Compound & System & Functional & Remark & Result \\
\hline
gaseous SnF3Br & name: bromotrifluorotin & binary-encounter-Bethe (BEB) theory on Hartree-Fock orbitals with an ωB97M-V threshold & this method missed its lab check & peak total electron-impact ionisation cross-section 8.78 Å² \\
gaseous BrCl & name: bromine monochloride & binary-encounter-Bethe (BEB) theory on G0W0 levels//ωB97X-D3(BJ) & this method missed its lab check & peak total electron-impact ionisation cross-section 7.57 Å² \\
gaseous Si(NCO)2 & name: bis(isocyanato)silicon & binary-encounter-Bethe (BEB) theory on Hartree-Fock orbitals with an ωB97M-V threshold & this method missed its lab check & peak total electron-impact ionisation cross-section 10.6 Å² \\
gaseous ScCl3(NHMe2) & name: trichloro(dimethylamine)scandium & binary-encounter-Bethe (BEB) theory on G0W0 levels//ωB97X-D3(BJ) & not checked against measurements & peak total electron-impact ionisation cross-section 22.2 Å²; E(σ_max) for electron-impact ionization 71 eV \\